Computed values

Task: estimate the LDA result for alpha-PbO (remark: doubtful: it includes the strain energy of another functional's geometry).
Answer: energy relative to the Pbcm structure -16.83 meV/atom